Computed values

Cr substituting for Nb in TaNbC2 in P-6m2 (1 in 8) was studied in r²SCAN+rVV10 (remark: doubtful), where its cell spin magnetic moment equals 2.366 μ_B. Zr at the Y position (ZrY) in monoclinic KS₄SiY in P2₁ (1 out of 4) was studied in TASK, where its cell spin magnetic moment equals 1 μ_B and its maximum local spin moment equals 0.682 μ_B. Within DFT (LDA), a neutral H vacancy in NaH in Fm-3m (54-atom cell) is found to have a cell spin magnetic moment of 1 μ_B and a maximum local spin moment of 0.017 μ_B. A neutral Ge-site vacancy (VGe) in a sheet of GeSb₂Te₄ (supercell size: 28 atoms) was studied in DFT-r2SCAN (remark: doubtful), where its cell spin magnetic moment equals 0.211 μ_B and its maximum local spin moment equals 0.020 μ_B.